Computed values

an As dangling bond (backed by one Al, one Ga and one In) near the interface of Al2O3 on As-terminated In0.5Ga0.5As(001) (1.1 Å into the In0.5Ga0.5As from interface 1, the upper As-terminated (001) face of In0.5Ga0.5As against Al2O3, total charge 0, reaction: As-H + H′2 → As-H′ + HH′) was studied in RPBE + transition-state theory with a kT/h prefactor (remark: one path at one site in one model; an end point may not be fully relaxed; more than one step, with one saddle converged; the path dips below its end; not checked against measurements), where its log10(k<sub>reverse</sub> [s⁻¹]) at 125 °C, incl. ZPE equals 7.3 and its log10(k<sub>reverse</sub> [s⁻¹]) at 400 °C, incl. ZPE equals 9.8.

Within RPBE + transition-state theory with a kT/h prefactor, a Ga dangling bond with two As and one O back-bond near the Al<sub>2</sub>O<sub>3</sub>/Ga-terminated GaAs(001) interface (0.8 Å into the GaAs from interface 1, the upper cation-terminated (001) face of GaAs against Al2O3, total charge 0, reaction: among the atoms of Ga-H + HF, a step that breaks Ga-H, Al-O, Al-O, O-Al and F-H and forms Ga-O, O-Al, O-Al, Al-F, Al-F, Al-O, Al-O and H-H) (remark: one path at one site in one model; a more direct path may be much lower; the products have a lower arrangement; not checked against measurements) is found to have a log10(k<sub>reverse</sub> [s⁻¹]) at 125 °C, incl. ZPE of -3.8 and a log10(k<sub>reverse</sub> [s⁻¹]) at 400 °C, incl. ZPE of 3.2.

Within r2SCAN + transition-state theory with a kT/h prefactor, a Si DB backed by three Si atoms near the Si(001)/HfO<sub>2</sub> interface (0.6 Å into the Si from interface 1, the upper (001) face of Si against HfO2, total charge 0, reaction: Si• + HCl → Si-Cl + H) (remark: one path at one site in one model; the bonds that change differ from those named; the released atom ends up bonded, not free; more than one step, with one saddle converged; not checked against measurements) is found to have a log10(k<sub>reverse</sub> [s⁻¹]) at 125 °C, incl. ZPE of -3.4 and a log10(k<sub>reverse</sub> [s⁻¹]) at 400 °C, incl. ZPE of 3.5.

a threefold-coordinated Si with two O and one Si neighbours and an unpaired dangling bond, near the SiO<sub>2</sub>/Si(110) interface (1.4 Å into the amorphous SiO2 from interface 1, total charge 0, reaction: Si-F + H2O → Si-OH + HF) was studied in RPBE + transition-state theory with a kT/h prefactor (remark: one path at one site in one model; a route with other bond changes is lower; the products have a lower arrangement; not checked against measurements), where its log10(k<sub>reverse</sub> [s⁻¹]) at 125 °C, incl. ZPE equals 8.3 and its log10(k<sub>reverse</sub> [s⁻¹]) at 400 °C, incl. ZPE equals 10.4.